TaKB2O6 (space group #31); r2SCAN; electron density-of-states effective mass 1.5 m₀; 300 K effective density of conduction-band states NC 4.8e+19 cm⁻³; energy of the next conduction band above the lowest one 0.18 eV; hole effective mass mh* 2.5 m₀; m*_DOS,h 7.1 m₀; effective DOS Nv (T = 300 K) 4.7e+20 cm⁻³